When a tetragonal lutetium orthovanadate (110)/cubic barium sulfide (100) heterostructure is calculated with r2SCAN+rVV10 with HSE06 band edges, the valence offset (film less substrate) is -2.67 eV and the conduction offset (film less substrate) is -1.32 eV.
When a cubic rubidium fluoride (100)/cubic barium oxide (100) heterostructure is calculated with r2SCAN+rVV10 with HSE06 band edges, the valence offset (film less substrate) is -3.90 eV and the conduction offset (film less substrate) is 0.616 eV.
We ran r2SCAN+rVV10 with HSE06 band edges on a cubic strontium oxide (100)/cubic sodium fluoride (100) heterostructure and found that its valence offset (film less substrate) is 3.98 eV and its conduction offset (film less substrate) is -0.0813 eV.
We ran r2SCAN+rVV10 with HSE06 band edges on a cubic cadmium sulfide (110)/cubic Ca₃SnO (110) heterostructure and found that its valence offset (film less substrate) is -2.53 eV and its conduction offset (film less substrate) is -0.661 eV.
We ran r2SCAN+rVV10 with HSE06 band edges on a tetragonal Ba₄Sb₂O (001)/hexagonal molybdenum ditelluride (0001) heterostructure and found that its valence offset (film less substrate) is 1.31 eV and its conduction offset (film less substrate) is 1.06 eV.
When Cmcm La3TaO7(110) on R3m InSe(0001) is calculated with r2SCAN+rVV10 with HSE06 band edges, the valence offset (film less substrate) is 0.190 eV and the conduction offset (film less substrate) is 3.99 eV.
When a rhombohedral barium hexafluorogermanate (112̄0)/tetragonal magnesium fluoride (100) heterostructure is calculated with r2SCAN+rVV10 with HSE06 band edges, the valence offset (film less substrate) is 0.261 eV and the conduction offset (film less substrate) is -0.815 eV.
We ran r2SCAN+rVV10 with HSE06 band edges on an orthorhombic PtGeSe (100)/cubic barium stannate (100) heterostructure, fit 2 and found that its valence offset (film less substrate) is 1.52 eV and its conduction offset (film less substrate) is -0.167 eV.